Within ωB97M-V/SMD//B3LYP-D4 with no outer waters, aqueous [Ce(C4H4O6)(OH)(H2O)4]⁺ (dodecahedral, singlet, ligand bound by 1 alcohol OH and 2 carboxyl O, protonated at alcohol O and coordinated alcohol O; ligand, in any protonation state: L-tartrate) is found to have an IAO charge on Ce of 1.39 e, a summed intrinsic-atomic-orbital charge over the L-tartrate ligand of -1.02 e, a ⟨q_IAO⟩ of the H₂O ligands of 0.20 e, an IAO charge on the hydroxide ligand of -0.20 e and a partial charge on the most positive H atom from intrinsic atomic orbital analysis of 0.436 e.